First-principles data

4H-SiC (space group P63mc), interstitial O, in its lowest form at each charge
functional: HSE06
remark: not checked against measurements
charge-state +1 relaxation volume, Fermi level pinned to the valence band edge: 9.9 Å3
ΔV$_{rel}$ (q = +1, E$_F$ = E$_C$): 10.3 Å3
strain derivative of the defect formation energy, dE_f/dε, for biaxial tension in the (001) plane, q = +1, E$_F$ at the VBM: -290 meV/%
dE_f/dε for uniaxial stress ∥ [100] (ε > 0 in tension, q = +1, E$_F$ = E$_{VBM}$, min. over orientations): -172 meV/%
formation energy change per unit tensile strain under [100] uniaxial stress, highest value over orientations, q = +1, E$_F$ at the valence band maximum: -1 meV/%